Calculated properties

Formula; Symmetry; Case; Method; Result
MoGe2; P6222; temperature: 300; Boltzmann equation in PET-MAD, on a structure that the potential relaxed and DFT didn't; "avg. phonon linewidth/frequency (300 K, BTE, ML potential) 0.97 %; proportion of lattice thermal conductivity due to interband phonon tunnelling at 300 K (Boltzmann transport, machine-learned interatomic potential) 5.19 %; 4ph share of the total scattering rate of heat-carrying phonons at 300 K (phonon BTE with an ML potential) 7.7 %; Λ_50 at 300 K (phonon BTE, MLIP) 19.3 nm"
Li5Nb5Rh5Tl2In3; C2; -; r2SCAN+rVV10; average volume per atom 16 Å³/atom
Cs2CdGeTe4; Fddd; temperature: 300; r2SCAN+rVV10; "largest principal value of the r2SCAN BTE lattice thermal conductivity tensor at 300 K 0.53 W/(m K); isotopically pure average lattice thermal conductivity at 300 K (r2SCAN, BTE) 0.37 W/(m K); four-phonon (4ph) share of scattering among the phonons responsible for heat transport at 300 K from the Peierls–Boltzmann equation in r2SCAN 18.5 %; thermal-conductivity-weighted median phonon mean free path at 300 K from r2SCAN BTE calculations 6.0 nm; r2SCAN phonon thermal conductivity in the a direction at 300 K from Boltzmann transport theory 0.53 W/(m K); phonon thermal conductivity along b at 300 K from r²SCAN Boltzmann transport calculations 0.28 W/(m K)"
LaPd4Ag; Cmmm; (221) surface; r²SCAN; surface energy σ 1.3 J/m²
Ag2Zr(PO4)2; P-3; (11-21) surface; r2SCAN+rVV10; surface energy σ 0.7 J/m²
BiMg2SbO6; R3; -; r²SCAN; formation energy -2.1 eV per atom
IrBeB3; Pmn21; -; r²SCAN; formation energy -0.2 eV per atom
MgSiAs2(701) surface; C222; -; r²SCAN; surface energy σ 0.7 J/m²